DFT results

rhombohedral BaRhZnIn (space group R3m); DFT-r2SCAN; Re(ε) at 633 nm: -12; imaginary part of the dielectric function at 633 nm: 14